Calculated properties

Crystal; System; Functional; Remark; Solute binding energy at the most stable site relative to an interstitial site in bulk Si, negative if bound [eV]
interstitial H at the Σ5 (310)[001] symmetric tilt grain boundary in diamond-cubic Si; charge state 0, one solute atom per 0.94 nm²; GGA-PBEsol; not checked against measurements; -0.40